Computed values

- ZrCoNiSi₂ (I4̄m2, #119): PET-OMat-S (machine-learned potential) volume 14 Å³/atom
- Zr3RuPt2 (P4/mmm): DFT (r2SCAN) volume 18 Å³/atom
- SrUO₄ (R3̄m, #166): DFT (r2SCAN) static permittivity 19
- CaCu₂Sn₂ (C2/m, #12), -0.5% strain applied along the [001] axis: MACE-MPA-0 (machine-learned potential) volume 22 Å³/atom
- InAl2GaAsBi3 (Pm), at 2 GPa: SOGGA volume 29 Å³/atom
- ordered Cd₀.₄Zn₀.₆Se₀.₄Te₀.₆ (R3m, #160): PET-MAD-S 1.6 (machine-learned potential) lowest optical phonon at the zone centre (negative if imaginary) 25.50 cm⁻¹, mean lattice thermal conductivity at 300 K 3.908 W/(m K), lattice thermal conductivity across the c axis at 300 K 4.423 W/(m K), mean lattice thermal conductivity at 300 K with a single isotope of each element 3.981 W/(m K)
- NbTiGe (I4/mmm, #139), at the lattice parameters of HfTiGe: DFT-PBEsol (remark: without LO-TO splitting) top optical phonon 341 cm-1
- ordered Mg₀.₅Cd₀.₂₅Hg₀.₂₅Te (P3m1, #156), biaxially strained by +2% in the (0001) plane: DD-r2SCANH calculated band gap 1.3 eV
- Br₃F (Cmc2₁, #36), under 2 GPa: DFT-PBEsol calculated smallest direct gap 1.655 eV
- CuCd (Pnma, #62): DFT (LDA) volume 15 Å³/atom
- Zn3GaAlO6 (R3m): DFT-PBEsol calculated smallest direct gap 1.305 eV
- Ta₂SiC (P6₃/mmc, #194): DFT (LDA) energy of formation -0.6 eV/atom